Computed values

Within r2SCAN, an O atom (bonded to 2 In and 2 Zn; 2.79 Å from the defect) at an O vacancy holding two H (charge 0; as two H on metals; the missing O was bonded to 2 In and 2 Zn; nearest metals In at 2.0 Å, Zn at 2.0 Å, Zn at 2.2 Å, In at 2.7 Å and Ga at 3.3 Å) in a-InGaZnO4 (cooling rate 3 K/ps) (remark: such values missed their lab check; a learned potential made the glass) is found to have a nuclear quadrupole coupling constant C_Q of ¹⁷O of 2.47 MHz and a quadrupolar asymmetry parameter ηQ of 0.48. Within HSE06 on r2SCAN geometries, an O atom (bonded to 3 In and 1 Ga; to 2 In and 1 Ga without the defect; 3.21 Å from the defect) at an O vacancy with one H 3.7 Å away (charge -1; as H on metal; the missing O was bonded to 2 In and 1 Ga; the metals nearest to the vacant site are In at 2.0 Å, In at 2.0 Å, In at 3.4 Å, In at 3.4 Å and In at 3.5 Å) in indium gallium oxide (amorphous, 3 In per 1 Ga) (remark: such values missed their lab check; a learned potential made the glass; metals trap two of the electrons, and in HSE06 such forms are almost never as stable as charge +1) is found to have a nuclear quadrupole coupling constant C_Q of ¹⁷O of -2.68 MHz. Within r2SCAN, an O atom (bonded to 1 In and 2 Ga at 1.83 to 2.11 Å) in indium gallium oxide (amorphous, 1 In per 5 Ga) (pristine, quenched model 5) (remark: such values missed their lab check; a learned potential made the glass) is found to have a nuclear quadrupole coupling constant C_Q of ¹⁷O of 4.93 MHz and a quadrupolar asymmetry parameter ηQ of 0.40. An O atom (bonded to 3 In and 1 Ga at 1.87 to 2.26 Å) in indium gallium oxide (amorphous, 2 In per 1 Ga) (pristine, quenched model 6) was studied in r2SCAN (remark: such values missed their lab check; a learned potential made the glass), where its nuclear quadrupole coupling constant C_Q of ¹⁷O equals 1.63 MHz and its quadrupolar asymmetry parameter ηQ equals 0.62. An O atom (bonded to 2 In and 2 Zn; 2.90 Å from the defect) at an O vacancy holding two H (charge 0; as two H on metals; the missing O was bonded to 2 In and 2 Zn; nearest metals In at 2.0 Å, Zn at 2.1 Å, Zn at 2.2 Å, In at 2.9 Å and Ga at 3.1 Å) in amorphous oxide with a metal composition of In:Ga:Zn = 1:1:4 was studied in HSE06 on r2SCAN geometries (remark: such values missed their lab check; a learned potential made the glass), where its nuclear quadrupole coupling constant C_Q of ¹⁷O equals -3.77 MHz. Within HSE06 on r2SCAN geometries, an O atom (bonded to 3 Ga; 3.05 Å from the defect) at an O vacancy holding one H (charge +1; as H on metal; the missing O was bonded to 1 In, 1 Ga and 2 Zn; nearest metals Zn at 1.9 Å, Zn at 2.0 Å, Ga at 2.4 Å, In at 2.4 Å and Zn at 2.9 Å) in amorphous oxide with a metal composition of In:Ga:Zn = 1:3:6 (remark: such values missed their lab check; a learned potential made the glass) is found to have a nuclear quadrupole coupling constant C_Q of ¹⁷O of 4.97 MHz. Within LAK on r2SCAN geometries, an O atom (bonded to 1 In, 1 Ga and 1 Zn; 3.31 Å from the defect) at interstitial H (charge -1; as a hydroxyl; nearest metals Ga at 2.3 Å, Ga at 2.4 Å, In at 2.5 Å, Ga at 2.6 Å and In at 2.9 Å) in amorphous oxide with a metal composition of In:Ga:Zn = 1:2:1 (remark: such values missed their lab check; a learned potential made the glass; metals trap two of the electrons, and in HSE06 such forms are almost never as stable as charge +1; includes a lasting rearrangement of the glass) is found to have a nuclear quadrupole coupling constant C_Q of ¹⁷O of 4.57 MHz. Within HSE06 on r2SCAN geometries, an O atom (bonded to 2 In and 2 Zn; 3.74 Å from the defect) at interstitial H (charge -1; as a hydroxyl; nearest metals In at 2.5 Å, In at 2.7 Å, In at 2.8 Å, In at 2.8 Å and In at 3.1 Å) in amorphous In-Zn oxide (In:Zn = 1:1) (remark: such values missed their lab check; a learned potential made the glass; it may ionize in a larger cell; metals trap two of the electrons, and in HSE06 such forms are almost never as stable as charge +1) is found to have a nuclear quadrupole coupling constant C_Q of ¹⁷O of 2.74 MHz. An O atom (bonded to 3 Ga; 3.42 Å from the defect) at interstitial H (charge -1; as a hydroxyl; nearest metals Zn at 2.4 Å, In at 2.5 Å, In at 2.5 Å, Ga at 2.7 Å and Ga at 2.7 Å) in amorphous oxide with a metal composition of In:Ga:Zn = 2:3:1 was studied in HSE06 on r2SCAN geometries (remark: such values missed their lab check; a learned potential made the glass; metals trap two of the electrons, and in HSE06 such forms are almost never as stable as charge +1), where its nuclear quadrupole coupling constant C_Q of ¹⁷O equals 6.43 MHz. An O atom (bonded to 2 In and 1 Ga; 2.77 Å from the defect) at interstitial H (charge -1; as a hydroxyl; nearest metals Ga at 2.4 Å, In at 2.8 Å, In at 3.0 Å, In at 3.2 Å and Ga at 3.2 Å) in amorphous oxide with a metal composition of In:Ga:Zn = 3:2:1 was studied in r2SCAN (remark: such values missed their lab check; a learned potential made the glass; it may ionize in a larger cell; metals trap two of the electrons, and in HSE06 such forms are almost never as stable as charge +1; includes a lasting rearrangement of the glass), where its nuclear quadrupole coupling constant C_Q of ¹⁷O equals 5.43 MHz and its quadrupolar asymmetry parameter ηQ equals 0.28. An O atom (bonded to 1 Ga and 2 Zn; to 1 Ga and 3 Zn without the defect; 2.66 Å from the defect) at an O vacancy (charge +2; the missing O was bonded to 4 Zn; nearest metals Zn at 2.4 Å, Zn at 2.5 Å, Zn at 2.7 Å, Zn at 2.8 Å and Zn at 3.2 Å) in amorphous Ga-Zn oxide (Ga:Zn = 1:2) was studied in HSE06 on r2SCAN geometries (remark: such values missed their lab check; a learned potential made the glass), where its nuclear quadrupole coupling constant C_Q of ¹⁷O equals 5.68 MHz. An O atom (bonded to 4 In; 3.09 Å from the defect) at an O vacancy holding one H (charge +1; as H on metal; the missing O was bonded to 3 In; nearest metals In at 2.1 Å, In at 2.3 Å, In at 2.5 Å, Zn at 3.4 Å and In at 3.5 Å) in amorphous oxide with a metal composition of In:Ga:Zn = 5:1:6 was studied in LAK on r2SCAN geometries (remark: such values missed their lab check; a learned potential made the glass), where its nuclear quadrupole coupling constant C_Q of ¹⁷O equals 2.78 MHz. Within HSE06 on r2SCAN geometries, an O atom (bonded to 2 In, 1 Ga and 1 Zn at 1.95 to 2.30 Å) (the higher in coupling of 2 such) in amorphous In-Ga-Zn oxide (In:Ga:Zn = 2:1:1) (defect-free, quenched sample 8) (remark: such values missed their lab check; a learned potential made the glass) is found to have a nuclear quadrupole coupling constant C_Q of ¹⁷O of -1.54 MHz. An O atom (bonded to 1 In and 3 Zn; 2.66 Å from the defect) at interstitial H (charge +1; as a hydroxyl; nearest metals Ga at 2.5 Å, In at 2.7 Å, Zn at 2.7 Å, Zn at 2.7 Å and Zn at 2.9 Å) in amorphous oxide with a metal composition of In:Ga:Zn = 1:1:2 was studied in LAK on r2SCAN geometries (remark: such values missed their lab check; a learned potential made the glass), where its nuclear quadrupole coupling constant C_Q of ¹⁷O equals -2.70 MHz. An O atom (bonded to 1 In and 3 Zn at 1.99 to 2.15 Å) in amorphous In-Zn oxide (In:Zn = 1:5) (defect-free, quenched sample 4) was studied in HSE06 on r2SCAN geometries (remark: such values missed their lab check; a learned potential made the glass), where its nuclear quadrupole coupling constant C_Q of ¹⁷O equals -1.95 MHz. An O atom (bonded to 2 Ga and 1 Zn; 3.79 Å from the defect) at interstitial H (charge -1; as a hydroxyl; nearest metals Ga at 2.4 Å, Ga at 2.5 Å, Zn at 2.8 Å, Ga at 2.9 Å and Ga at 3.0 Å) in amorphous Ga-Zn oxide (Ga:Zn = 5:1) was studied in r2SCAN (remark: such values missed their lab check; a learned potential made the glass; metals trap two of the electrons; includes a lasting rearrangement of the glass), where its nuclear quadrupole coupling constant C_Q of ¹⁷O equals 5.86 MHz and its quadrupolar asymmetry parameter ηQ equals 0.60. Within LAK on r2SCAN geometries, an O atom (neighbours In at 2.04 Å (which has 4 O), In at 2.10 Å (5 O), In at 2.34 Å (5 O), In at 2.47 Å (6 O); 2.39 Å from the defect) at an O vacancy (charge +2; the missing O was bonded to 3 In and 1 Zn; nearest metals In at 2.3 Å, In at 2.3 Å, In at 2.6 Å, Zn at 2.7 Å and In at 3.3 Å) in indium zinc oxide (amorphous, 2 In per 1 Zn) (remark: such values missed their lab check; a learned potential made the glass; includes a lasting rearrangement of the glass) is found to have a nuclear quadrupole coupling constant C_Q of ¹⁷O of -1.91 MHz and a quadrupolar asymmetry parameter ηQ of 0.17. An O atom (bonded to 2 Ga and 1 Zn; 2.72 Å from the defect) at an O vacancy holding one H (charge -1; as H on metal; the missing O was bonded to 2 Ga and 1 Zn; nearest metals Ga at 1.4 Å, Ga at 1.6 Å, Zn at 1.7 Å, Zn at 3.2 Å and Zn at 3.3 Å) in gallium zinc oxide (amorphous, 1 Ga per 5 Zn) was studied in r2SCAN (remark: such values missed their lab check; a learned potential made the glass; it may ionize in a larger cell; metals trap two of the electrons, and in HSE06 such forms are almost never as stable as charge +1), where its nuclear quadrupole coupling constant C_Q of ¹⁷O equals 4.99 MHz and its quadrupolar asymmetry parameter ηQ equals 0.76. An O atom (bonded to 2 In and 1 Zn at 1.98 to 2.15 Å) in amorphous In-Zn oxide (In:Zn = 5:1) (defect-free, quenched sample 3) was studied in r2SCAN (remark: such values missed their lab check; a learned potential made the glass), where its nuclear quadrupole coupling constant C_Q of ¹⁷O equals 2.77 MHz and its quadrupolar asymmetry parameter ηQ equals 0.39. An O atom (bonded to 1 In and 2 Ga; 3.24 Å from the defect) at interstitial H (charge -1; as H on metal; nearest metals Ga at 1.5 Å, In at 2.3 Å, Ga at 3.2 Å, In at 3.3 Å and Ga at 3.3 Å) in indium gallium oxide (amorphous, 1 In per 1 Ga) was studied in r2SCAN (remark: such values missed their lab check; a learned potential made the glass; usually not the lowest form at this charge), where its nuclear quadrupole coupling constant C_Q of ¹⁷O equals 5.80 MHz and its quadrupolar asymmetry parameter ηQ equals 0.40. An O atom (bonded to 3 In; to 3 In and 1 Ga without the defect; 1.93 Å from the defect) at an O vacancy (charge +2; the missing O was bonded to 2 In and 1 Ga; nearest metals Ga at 2.1 Å, In at 2.2 Å, In at 2.3 Å, In at 3.1 Å and Zn at 3.4 Å) in amorphous oxide with a metal composition of In:Ga:Zn = 3:1:1 was studied in HSE06 on r2SCAN geometries (remark: such values missed their lab check; a learned potential made the glass), where its nuclear quadrupole coupling constant C_Q of ¹⁷O equals 5.30 MHz. An O atom (bonded to 1 In and 2 Ga; 2.84 Å from the defect) at an O vacancy with one H 2.7 Å away (charge -1; as H on metal; the missing O was bonded to 1 In and 2 Ga; the metals nearest to the vacant site are Ga at 0.8 Å, In at 2.3 Å, Ga at 2.8 Å, Ga at 3.2 Å and Ga at 3.5 Å) in amorphous In-Ga oxide (In:Ga = 1:2) was studied in HSE06 on r2SCAN geometries (remark: such values missed their lab check; a learned potential made the glass; metals trap two of the electrons, and in HSE06 such forms are almost never as stable as charge +1), where its nuclear quadrupole coupling constant C_Q of ¹⁷O equals 5.36 MHz. An O atom (bonded to 4 In; 2.68 Å from the defect) at interstitial H (charge -1; as H on metal; nearest metals In at 1.7 Å, In at 2.0 Å, In at 3.1 Å, In at 3.5 Å and Ga at 3.7 Å) in amorphous In-Ga-Zn oxide (In:Ga:Zn = 10:1:1) was studied in r2SCAN (remark: such values missed their lab check; a learned potential made the glass; usually not the lowest form at this charge), where its nuclear quadrupole coupling constant C_Q of ¹⁷O equals 1.96 MHz and its quadrupolar asymmetry parameter ηQ equals 0.18. Within LAK on r2SCAN geometries, an O atom (bonded to 1 In and 2 Ga; 2.99 Å from the defect) at an O vacancy (charge 0; the missing O was bonded to 2 In and 1 Zn; nearest metals In at 1.7 Å, In at 1.9 Å, Zn at 2.0 Å, Zn at 2.9 Å and Ga at 3.6 Å) in amorphous oxide with a metal composition of In:Ga:Zn = 2:1:2 (remark: such values missed their lab check; a learned potential made the glass) is found to have a nuclear quadrupole coupling constant C_Q of ¹⁷O of 4.02 MHz.